Q: What does r²SCAN give for VFeP [#62]?
A: The ΔE$_f$ is -0.7 eV per atom.